Calculated properties

Calculations on TmHg3 in P6_3/mmc, no. 194 with r²SCAN yield an elastic constant (C11) of 89.5 GPa, an elastic constant (C12) of 68.4 GPa, an elastic constant (C13) of 54.9 GPa, an elastic constant (C33) of 120 GPa and an elastic constant (C44) of 20.4 GPa. Calculations on RbK3(O2)3 in R-3c, no. 167 with HSE yield a calculated gap of one spin of 4.73 eV.